First-principles data

compound & space group & case & theory & remark & result \\
\hline
clean (010)-oriented NiSi surface (Pnma convention, b shorter than a and c) & - & N atom (bonded to 2 Si and 2 Ni of the surface) of reacted NF3 (split into N (on Ni and Si) and 3 × F (on Si)), adsorbed at a surface density of 0.89 × 10¹⁴ per cm² & r2SCAN+rVV10 & the thin slab distorts; the surface is metastable, as it has a lower form; other products may be lower & length of the shortest bond from nitrogen to surface silicon 1.76 Å; N-Si bond length to surface (max) 1.79 Å; length of the shortest bond from nitrogen to surface nickel 1.89 Å; N-Ni bond length to surface (max) 1.95 Å; vertical distance above the highest heavy atom of the adsorbate-free surface 0.1 Å \\
gaseous AlH(nBu) & - & name: butylhydridoaluminium & B2GP-PLYP-D3(BJ)//ωB97X-D3(BJ) & - & adiabatic ionization potential 5.93 eV \\
F-for-O substitution in amorphous In-Ga oxide with 3 In to every 1 Ga & - & at an O site with original In–O bond lengths of 2.15, 2.16, 2.17 and 2.21 Å & HISS & a learned potential made the glass; not checked against measurements; one site in one model & reaction energy for filling the oxygen vacancy with ½F₂ (charge state 0 → +1, Fermi level at the CBM, negative if favorable) -4.74 eV; reaction energy for filling the oxygen vacancy with ½F₂ (charge state +2 → +1, Fermi level at the CBM, negative if favorable) -5.36 eV \\
Ru adatom on Ag(111) & - & - & r2SCAN+rVV10 & - & nearest-neighbor Ag distance at the saddle point of the minimum-barrier hop 2.62 Å; hTS of the easiest hop (zero at the clean surface's outermost atom) 1.97 Å; net Bader charge at the saddle point of the lowest-energy hopping path 0.16 e; size of the adatom's Hirshfeld spin moment at the activated state of the easiest hop 2.82 μB \\
W5Si3 & I4/mcm & W vacancy & RPBE + transition-state theory with r2SCAN vibrations & the same calculation in r2SCAN missed its lab check on diffusion in compounds & log₁₀(Dd / cm² s⁻¹) of the defect itself at 300 °C, perpendicular to the c axis -36.7 \\
LiNbO3-type LiTaO₃ & - & Na_Li defect, chemical potentials referenced to the elemental phases & r2SCAN with HSE06 band edges & not checked against measurements & formation energy ΔEf with the Fermi level at the center of the bandgap 0.73 eV; equilibrium charge state for a mid-gap Fermi level 0.00 e \\
isolated neutral Be–Ti atom pair & - & CM-frame energies, classical scattering off the repulsive wall of the lowest electronic state found & scalar-relativistic PBE0 & not checked against measurements & elastic momentum-transfer cross section Qm at 100 eV 1.76 Å²; elastic momentum-transfer cross section Qm at 300 eV 0.900 Å²; elastic momentum-transfer cross section Qm at 1000 eV 0.359 Å²; elastic momentum-transfer cross section Qm at 3000 eV 0.135 Å² \\
gas-phase ion-pair formation e⁻ + Te(SiMe3)F → Te(SiMe3)⁺ + F⁻ + e⁻ & - & - & r2SCAN-D4//ωB97X-D3(BJ) & not checked against measurements & thermodynamic threshold energy at 0 K 8.00 eV \\
amorphous form of InGaZnO₄ & - & In atom (bonded to 5 O; 2.90 Å from the defect) at an O vacancy holding two H (charge +2; as one H on metal and a hydroxyl; the missing O was bonded to 1 In, 1 Ga and 1 Zn; nearest metals Zn at 1.9 Å, Ga at 2.0 Å, In at 2.5 Å, Ga at 2.7 Å and Ga at 3.1 Å) & r²SCAN & not checked against measurements; a learned potential made the glass; without the cell's charged background, about 0.2 eV higher per unit of positive charge; with the core hole its sign may differ & initial-state contribution to the In 1s binding energy shift from the average over In atoms in the defect-free film -0.12 eV; initial-state indium 1s core-electron binding energy minus that of the same atom without the defect 0.08 eV \\
the aqueous cleavage of the Si-N bond of Si(NH2)2(OH)-NHSiH3 (a cluster model of silicon nitride) by acetic acid & - & 3 further explicit waters, etchant at 1 mol/L, associative path & PBE0-D3(BJ)/SMD//B3LYP-D4 & this method missed its lab check & Gibbs free energy of TS4 (Si–O bond formation) relative to the separated reactants at 25 °C 6.2 kJ mol⁻¹; ΔG(separated reactants → adduct Int4) at 25 °C -20.5 kJ mol⁻¹; Gibbs free energy of TS5 (H transfer) relative to the separated reactants at 25 °C 10.2 kJ mol⁻¹; Gibbs free energy of the fifth intermediate (adduct) relative to the separated reactants at 25 °C 9.7 kJ mol⁻¹; Gibbs energy of the sixth transition state relative to the separated reactants (H transfer, 25 °C) 13.5 kJ/mol; free energy of the sixth intermediate, an adduct, with respect to the isolated reactants at 25 °C 10.4 kJ mol⁻¹ \\
pristine W(110) compared with an amorphous Si₃N₄ surface carrying 4.3 NH₂ and 4.3 NH groups per nm² & - & initial uptake of HfCl4 after the inhibitor dichlorodimethylsilane (100 Pa; a full layer wherever it stays), p_precursor = 10 Pa & transition-state theory on rev-vdW-DF2//r2SCAN+rVV10 (no better than guessing on published processes) & this method missed its lab check on sticking probabilities; first steps on ideal surfaces, not a film's selectivity; one patch of a glass that a learned potential made; the limits are for a further step that takes 1 s or no time; the slab has a lower form; this approach missed its lab check on selectivity; uptake on W(110) is rough & lower bound on the orders of magnitude by which uptake is faster on W(110) than on Si₃N₄ at 150 °C 6.5; lower bound on the orders of magnitude by which uptake is faster on W(110) than on Si₃N₄ at 250 °C 3.1; lower bound on the orders of magnitude by which uptake is faster on W(110) than on Si₃N₄ at 350 °C 0.7; maximum log10 ratio of uptake rates, W(110) over Si₃N₄, at 150 °C (upper bound) 17.3; maximum log10 ratio of uptake rates, W(110) over Si₃N₄, at 250 °C (upper bound) 15.1; maximum log10 ratio of uptake rates, W(110) over Si₃N₄, at 350 °C (upper bound) 13.2 \\
α-cristobalite SiO₂ (101) with silanol number αOH = 4.9 nm⁻² (single silanols) & - & O atom (in a molecule with no bond to the surface; bonded to H and P; donating an H bond to O; one of 2 alike) of intact adsorbed BuPO3H2, adsorbed at a surface density of 0.61 × 10¹⁴ per cm² & r2SCAN on r2SCAN+rVV10 geometries & - & Bader charge on O in the ground state -1.47 e; O Bader charge (core-hole state, incl. hole charge) -0.85 e; Bader electrons gained by the adsorbate upon core-hole creation (overestimates the charge transfer) 0.10; difference between the highest and lowest initial-state O 1s shifts of like atoms 0.21 eV \\
vacancy-compensated Al-doped Pca2₁ HfO₂, Al on 6.25% of cation sites and vacancies on 1.56% of O sites & - & (111) film, in-plane biaxial strain -2%, a single quasi-random Hf₃₀Al₂O₆₃ configuration & LDA & not checked against measurements; the polar phase is strongly distorted & ⟨ε^S⟩, static relative permittivity 32.4; εzz^S (static, z along the film normal) 25.6; ⟨ε∞⟩ 5.03; low-frequency dielectric constant along [100], the long axis, at constant strain 20.4; static dielectric constant along b at fixed strain 37.5; static dielectric constant along the polar c axis at fixed strain 39.3 \\
the gas-phase dissociative ionization e⁻ + SiCl2(NCO) → SiCl2 + NCO⁺ + 2 e⁻ & - & - & ωB97M-V//ωB97X-D3(BJ) & not checked against measurements & thermodynamic threshold energy at 0 K 14.65 eV \\
the reaction star-C4* → CCC* + C* on Ir(111) & - & star-C4: three bare carbon atoms around a fourth & rev-vdW-DF2 & not checked against measurements & ΔEr (each adsorbed species calculated separately) -0.29 eV \\
elementary step Ru(CO)₄* + * → Ru(CO)₃* + CO* on Ru(0001) & - & - & optB88-vdW//rev-vdW-DF2 & the same calculation in rev-vdW-DF2 missed its lab check; it probably has a faster way to split; an earlier saddle may be higher & reaction barrier measured from the adsorbed reactant 0.10 eV; saddle-point energy with respect to the gaseous reactant -3.81 eV \\
free-standing ZrO₂ slab (parent phase: tetragonal P42/nmc, orientation: (101), cation layers: 3) & - & Miller indices referred to a 3.6 × 3.6 × 5.2 Å cell, 4 H₂O adsorbed per 45 Å² surface cell on each side & r2SCAN+rVV10 & not checked against measurements; sensitive to the arrangement of H; the k-mesh can miss a band edge & mean electron affinity χ of the two faces, referenced to the bulk conduction band minimum 1.33 eV \\
wet-etch step in which aqueous HF₂⁻ breaks the Ti-O bond of the TiO₂ cluster model Ti(OH)₃-OTi(OH)₃ & - & pathway with the entering group first bound to the metal, at 1 M etchant with 3 more explicit waters & r2SCAN-D4/SMD//B3LYP-D4 & this method missed its lab check; includes the metal's uptake of water; the metal may hold too few waters; forms with a further bridge, which can be much lower, were left out & Gibbs free energy of the third intermediate (bond intact, new non-water ligand on the metal) relative to the separated reactants at 25 °C -29.1 kJ mol⁻¹; free energy of the Ti–O bond-breaking transition state TS4 relative to the isolated reactants at 25 °C -16.2 kJ mol⁻¹; product-complex free energy at 25 °C, referenced to the free reactants -32.9 kJ mol⁻¹ \\
WSi₂ & I4/mmm & Mg_W defect, rich limits from the elemental reference phases or the onset of spontaneous vacancy formation, neglecting secondary compound phases & RPBE on r2SCAN geometries & not checked against measurements; may not be converged with the cell's size & heat of solution of bulk magnesium at the W-rich limit 2.81 eV; heat of solution of bulk magnesium at the Si-rich limit 1.90 eV \\
TiN(111), with a full layer of O in the places of the next N, and H on one O in three, carrying the product of O-H* + MoCl5 → O-MoCl4* + HCl & - & reaction MoCl4* + H2 → MoHCl3* + HCl, 0.93 nm² supercell, gas pressure 10 Pa & transition-state theory on rev-vdW-DF2//r2SCAN+rVV10 & not checked against measurements; a higher saddle may lie on the way; an unconfirmed saddle; from a constrained structure, not a true saddle; the precursor's own reaction is doubtful & log10 of the site-normalized net reaction rate in s⁻¹ at 150 °C, with competing channels neglected -9.0; log10 of the site-normalized net reaction rate in s⁻¹ at 250 °C, with competing channels neglected -6.7; log10 of the site-normalized net reaction rate in s⁻¹ at 350 °C, with competing channels neglected -5.1; log10 of the site-normalized net reaction rate in s⁻¹ at 450 °C, with competing channels neglected -4.0 \\
perovskite SrTiO₃/SrZrO₃ (001) superlattice & - & 1 and 1 cation planes in turn, stress-free, space group Pc, pseudocubic axes a ≤ b, single domain at 0 K and fixed strain & LDA & the same calculation in r2SCAN+rVV10 missed its lab check; the cell is polar, so this may be a frozen ferroelectric's response; its symmetry isn't settled; omits the quantum motion that keeps real SrTiO3 non-polar & average static dielectric constant 57.4; static k value (out of plane) 52.5; lower bound on the static permittivity along a 52; lower bound on the static permittivity along b 52; εc(0) 52.5 \\
Mo atom dissolved interstitially in amorphous AlN & - & charge state +3, EF at midgap, averaged over the lowest-energy site of each cell & PBEsol on r2SCAN geometries & not checked against measurements; a learned potential made the glass & solution energy with bulk molybdenum as the reference state 3.99 eV; dissolution energy with respect to a free Mo atom -3.13 eV \\
CH₂NH* → CH₂* + NH* on the Si-terminated C49-TiSi₂(021) surface (a < c < b) & - & - & optB88-vdW//rev-vdW-DF2 & the same calculation in rev-vdW-DF2 missed its lab check & saddle-point energy with respect to the gaseous reactant -1.12 eV \\
CH₃CHCH adsorbed on (101̄1)-oriented ε-TaN terminated by nitrogen atoms & - & - & RPBE//rev-vdW-DF2 & the same calculation in rev-vdW-DF2 missed its lab check & E_f (vs. CH₄(g), H₂(g)) 2.53 eV \\
the reaction Rh(CO)2* → Rh(CO)* + CO* on Si-terminated MnP-type RhSi(011) (axes b < a < c) & - & - & harmonic transition-state theory on RPBE//rev-vdW-DF2 & - & log10(k1/s⁻¹), forward step, T = 200 °C 5.1; log10(k1/s⁻¹), forward step, T = 300 °C 6.4; log10(k1/s⁻¹), forward step, T = 400 °C 7.3; log10 kb (s⁻¹ per site, unit coverages) at 300 °C 12.2 \\
free-standing Hf₀.₅Zr₀.₅O₂ slab (parent phase: tetragonal P42/nmc, orientation: (110), cation layers: 12) & - & indices in the a, b, c = 3.6, 3.6, 5.2 Å setting, Hf/Zr alternating plane by plane, adsorbate-free & r2SCAN+rVV10 & not checked against measurements; it may have no barrier to the lower form; only metastable & ⟨q_Bader⟩ of cations in cation layer 7 (numbered from the higher-E_vac side) 2.67 e; ⟨q_Bader⟩ of cations in cation layer 8 (numbered from the higher-E_vac side) 2.68 e; ⟨q_Bader⟩ of cations in cation layer 9 (numbered from the higher-E_vac side) 2.67 e; ⟨q_Bader⟩ of cations in cation layer 10 (numbered from the higher-E_vac side) 2.67 e; ⟨q_Bader⟩ of cations in cation layer 11 (numbered from the higher-E_vac side) 2.66 e; ⟨q_Bader⟩ of cations in cation layer 12 (numbered from the higher-E_vac side) 2.60 e \\
adsorbed Si₃H₈ on Si-terminated TaSi₂(101̄2) carrying 9.2 pre-adsorbed Cl per nm² & - & periodic surface cell of 1.53 square nanometres & optB88-vdW//rev-vdW-DF2 & may include a further rebuilding of the surface; the layer is metastable; a rough estimate, and no saddle; the path's top lies elsewhere & energy required to push the molecule through the adsorbed layer, relative to the gas 1.64 eV \\
amorphous HfO2 with 6.7 OH per nm² & - & MoO2Cl2 adsorbed on a full inhibitor layer of trimethoxy(propyl)silane (bound by Si(nPr)(OMe)3 + H* → SiC5H13O2* + CH4O; 2.5 per nm²), less one molecule per cell,, 1.19 nm² cell, gas at 10 Pa & transition-state theory on rev-vdW-DF2//r2SCAN+rVV10 & not checked against measurements; one patch of a glass that a learned potential made; with estimated vibrations & log10(equilibrium coverage) of the molecularly adsorbed species at 400 °C, as a fraction of sites and with reactions neglected -3.5 \\
aqueous acid attack by H₃O⁺ on cluster-modeled Sc₂O₃ (ScF₂(H₂O)-OSc(OH)₂(H₂O)) with hydrolytic Sc-O bond rupture & - & 3 additional explicit water molecules, 1 M etchant, hydrolysis & ωB97M-V/C-PCM//B3LYP-D4 & this method missed its lab check; the change with temperature is unreliable; the metal has fewer neighbors than in many solids, so may react far more easily than its film; the metal may hold too few waters; ωB97M-V's barriers on metals are below measured ones; forms with a further bridge, which can be much lower, were left out & log10 of the pseudo-first-order Eyring rate constant per bond in s⁻¹ at 80 °C and 1 mol/L etchant 2.4; log10 of the pseudo-first-order Eyring rate constant per bond in s⁻¹ at 160 °C and 1 mol/L etchant 4.0 \\
a-Si:H supercell of composition H₁₂Si₁₀₈ (hydrogen atomic fraction 10%) & - & reaction Si-Si + HF → Si-F + H-Si of one molecule with one Si-Si bond, at one 2.37 Å bond picked as typical, with the attacked Si bonded to 4 Si, and the leaving Si to 4 Si at angles of 90°, 96° and 116° to the bond, in the product & r2SCAN+rVV10 & a learned potential made the glass & distance between the attacked and leaving Si atoms 3.58 Å; separation between the Si under attack and the incoming molecule's F 1.66 Å; r(F_mol···H_transferred) 3.95 Å; d(Si_leaving–H_transferred) 1.50 Å \\
gaseous SnH2Cl2 & - & name: dichlorodihydridotin & ωB97M-V//ωB97X-D3(BJ) & not checked against measurements & first vertical ionization energy 11.38 eV; adiabatic ionization potential 10.67 eV; EA (adiabatic) 1.39 eV; vertical detachment energy (VDE) of the anion 3.11 eV \\
gas-phase reaction Ba(Me-amd)2 → Ba(Me-amd) + Me-amd & - & Me-amd: N,N'-dimethylacetamidinato & a collision-limit estimate on PBE0-D3(BJ) & not checked against measurements & log10 of an upper bound on the high-pressure rate constant in s⁻¹ at 200 °C -20.1; log10 of an upper bound on the high-pressure rate constant in s⁻¹ at 300 °C -13.2; log10 of an upper bound on the high-pressure rate constant in s⁻¹ at 400 °C -8.3 \\